formula & symmetry & system & method & remark & surface energy [J/m2] \\
\hline
InAlO2 & Pbca & (011) surface & r²SCAN & - & 0.63 \\
AgCd$_{2}$AlSe$_{4}$ (001) & I$\bar{4}$2m & - & r2SCAN+rVV10 & - & 0.55 \\
InGa31O48 & P1 & (01-1) surface & r²SCAN & - & 1.43 \\
KMgSbTe$_{3}$ (11$\bar{1}$) & P2$_{1}$/m & - & r2SCAN+rVV10 & - & 0.35 \\
YCu$_{2}$Sb$_{2}$ (102) & P4/nmm & - & r²SCAN & perhaps lowered by a distortion & 0.36 \\
SrNi$_{4}$Sn$_{2}$ (310) & I4/mcm & spin-restricted & GGA-PBEsol & - & 1.17 \\
Ca2AgInTe4 & I-42m & (211) surface & r2SCAN+rVV10 & - & 0.37 \\
Ta$_{2}$ZnGa$_{5}$ (110) & P$\bar{4}$m2 & - & r²SCAN & - & 1.68 \\
LaGa$_{6}$ (211) & P4/nbm & - & r²SCAN & - & 0.86 \\
zeta-Fe2N-type ditungsten carbide (102) & - & - & r²SCAN & - & 2.72 \\
YRh$_{2}$Sn (213) & I4/mmm & - & r²SCAN & - & 1.32 \\
inverse spinel zinc orthostannate (211) & Imma & - & r2SCAN+rVV10 & - & 1.45 \\
YScAl & P63/mmc & (10-12) surface & r²SCAN & - & 1.20 \\
CuZr$_{24}$W$_{7}$N$_{48}$ (021) & Cm & - & r²SCAN & - & 1.00 \\
YHf$_{3}$N$_{4}$ (0001) & P6$_{3}$/mmc & - & r²SCAN & - & 2.15 \\
lanthanum gallium garnet (110) & Ia$\bar{3}$d & - & r²SCAN & - & 1.20 \\
Chevrel-phase SmMo$_{6}$S$_{8}$ (21$\bar{3}$1) & - & - & r²SCAN & perhaps lowered by a distortion & 0.72 \\
KAg2Te2 & I4/mmm & (105) surface & r2SCAN+rVV10 & - & 0.38 \\
(1 0 0)-oriented monoclinic WCdMg$_2$O$_6$ surface & P2$_1$, monoclinic & - & r²SCAN & - & 1.20 \\
Ba3MgRu2O9 & P63/mmc & (10-10) surface & r²SCAN & - & 1.08 \\
ω-tungsten diboride (10$\bar{1}$2) & - & - & r²SCAN & - & 2.44 \\
YMoN$_{2}$ (102) & Pnma & - & r²SCAN & - & 2.03 \\
Nb$_{3}$Cr$_{3}$N (111) & Fd$\bar{3}$m & - & r²SCAN & - & 2.37 \\
potassium tetraselenotungstate (010) & Pnma & - & r2SCAN+rVV10 & - & 0.23 \\